compound; space group; case; theory; remark; result
rhombohedral CaNi₄O₈; #166; Sb atom occupying a Ni lattice site (site 2 of 2), 1 in 8; WC; -; "density of states within about 0.4 eV of the Fermi level 0.469 states/eV per atom; spin polarisation near the Fermi level 36.09 %; net spin moment of the cell 4.852 μB; largest spin moment on one atom 1.475 μB"
monoclinic Hf₃Zr₂C₂N₃; #8; neutral vacant Zr site (next to 6 N), 30-atom cell; DFT (r2SCAN); -; density of states within about 0.4 eV of the Fermi level 0.191 states/eV per atom
orthorhombic V₁₅Co; #65; Mn atom occupying a vanadium lattice site (site 2 of 7), 3.33% Mn; SOGGA; -; density of states within about 0.4 eV of the Fermi level 1.395 states/eV per atom
B2 RhIn; -; Zr atom occupying an In lattice site, 3.7% Zr; r2SCAN+SOC; -; density of states within about 0.4 eV of the Fermi level 0.496 states/eV per atom
Pt2Ni12Ge7; P-6; -; mBEEF; -; density of states within about 0.4 eV of the Fermi level 0.441 states/eV per atom
rhombohedral Sr₂IrNi; #160; Ru atom occupying an Ir lattice site, 1 in 7; DFT (r2SCAN); -; "density of states within about 0.4 eV of the Fermi level 0.918 states/eV per atom; spin polarisation near the Fermi level -14.23 %; net spin moment of the cell 3.076 μB; largest spin moment on one atom 1.071 μB"
rhombohedral Mo₄Cr₉; #166; -; HSEsol; -; density of states within about 0.4 eV of the Fermi level 0.673 states/eV per atom
TiNbNi2Si4; P4mm; neutral Nb vacancy, 32-atom cell; hybrid DFT (HSE06); -; density of states within about 0.4 eV of the Fermi level 0.458 states/eV per atom
orthorhombic VMoSi₂Ge₂; #39; -; BEEF-vdW; -; "density of states within about 0.4 eV of the Fermi level 0.353 states/eV per atom; energy of mixing from VMoGe4 and VMoSi4 in the Cmme structure 35.92 meV/atom"
orthorhombic WTi₃O₈; #71; neutral vacant Ti site (site 2 of 2), 36-atom cell; DFT (r2SCAN); -; "density of states within about 0.4 eV of the Fermi level 0.281 states/eV per atom; spin polarisation near the Fermi level 39.39 %; net spin moment of the cell 1.981 μB; largest spin moment on one atom 0.311 μB"
tetragonal Mn₂CoPtNi₂Al₂; #115; -; DFT (r2SCAN); doubtful: it relaxed to a cell whose proportions differ from the given one's by over 8%; "density of states within about 0.4 eV of the Fermi level 0.325 states/eV per atom; spin polarisation near the Fermi level 2.83 %; largest spin moment on one atom 3.717 μB"
CdI2-type ZrTe₂; -; Ga atom occupying a Zr lattice site, 25% Ga; rev-vdW-DF2; -; density of states within about 0.4 eV of the Fermi level 0.451 states/eV per atom
orthorhombic PbPdO₂; #74; Ag atom occupying a Pd lattice site, 1 in 8; optB88-vdW; -; density of states within about 0.4 eV of the Fermi level 0.233 states/eV per atom
PtSbSe; P3m1; -; DFT (PBEsol); -; density of states within about 0.4 eV of the Fermi level 0.442 states/eV per atom
MgCu4Sn-type MgYNi₄; -; -; DFT (LDA); -; density of states within about 0.4 eV of the Fermi level 0.872 states/eV per atom
hexagonal CaNi₂; #194; -; DFT (PBEsol); doubtful: the average over energy may be far from the value at the Fermi level itself, and can even change the other way; density of states within about 0.4 eV of the Fermi level 0.922 states/eV per atom
tetragonal MgIrGe; #129; Mn atom occupying an Ir lattice site, 1 in 8; DFT (PBEsol); -; "density of states within about 0.4 eV of the Fermi level 0.394 states/eV per atom; spin polarisation near the Fermi level -2.12 %; net spin moment of the cell 2.064 μB; largest spin moment on one atom 2.296 μB"
hexagonal HfTa₂Nb₃N₆; #187; -; HSEsol; -; density of states within about 0.4 eV of the Fermi level 0.152 states/eV per atom
monoclinic Cu₂Te; #12; -; HSEsol; -; density of states within about 0.4 eV of the Fermi level 0.161 states/eV per atom
cubic Sr₂UCoO₆; #225; -; DFT (r2SCAN); doubtful; "density of states within about 0.4 eV of the Fermi level 0.494 states/eV per atom; spin polarisation near the Fermi level -64.49 %; highest zone-centre vibration of the computed cell 600.0 cm⁻¹"
Pd2NiAu3Sn6; C2/m; -; DFT (PBEsol); -; "density of states within about 0.4 eV of the Fermi level 0.400 states/eV per atom; shear modulus (Hill average) 31.25 GPa; Young's modulus (Hill average) 85.48 GPa; Poisson's ratio (Hill average) 0.368; longitudinal speed of sound in a polycrystal 3.734 km/s; transverse speed of sound in a polycrystal 1.708 km/s"
cubic Ti₃TaN; #221; -; DFT (PBEsol); -; density of states within about 0.4 eV of the Fermi level 0.655 states/eV per atom
HfTi2MoN4; P-3m1; neutral Hf-on-Ti antisite, 32-atom cell; DFT (r2SCAN); -; density of states within about 0.4 eV of the Fermi level 0.442 states/eV per atom
TaNb2N3; P-3m1; P substituting for N (site 4 of 4), 1 in 24; hybrid DFT (HSE06); -; density of states within about 0.4 eV of the Fermi level 0.156 states/eV per atom